## Ru(0001) with adsorbed CH2C(C)CH
RPBE//rev-vdW-DF2 results
remark: the same calculation in rev-vdW-DF2 missed its lab check
ΔE_form (ref. CH4(g) and H2(g)): 5.41 eV

## F occupying the oxygen site in a-InGaZnO4, at an O site originally bonded to Ga at 1.83 Å, In at 2.11 Å, In at 2.18 Å, In at 2.27 Å, Fermi level at the conduction band minimum, against ½F2 and ½O2
HISS results
remark: a learned potential made the glass; not checked against measurements; one site in one model; includes a lasting rearrangement of the glass
formation energy in charge state -1: 0.91 eV

## Mo(N(CH3)2)3 adsorbed on Mo(321)
r2SCAN+rVV10//rev-vdW-DF2 results
remark: the same calculation in rev-vdW-DF2 missed its lab check
ΔE_form (ref. Mo(s), CH4(g), NH3(g), H2(g)): 2.93 eV